Simulation summary

[PET-MAD, by classical dynamics] Na₂O₂ (P-62m, hexagonal), element: Na, temperature: 600, vacancies: 2 (remark: an upper limit): log10 Na self-diffusivity (or upper limit) in MD simulations with a universal machine-learned force field at T = 600 K and 2% Na-site vacancy concentration = -7.05 cm²/s, log10 partial ionic conductivity of sodium at 600 K with 2% of Na sites unoccupied (MD with a universal ML force field, value or upper bound) = -1.82 S/cm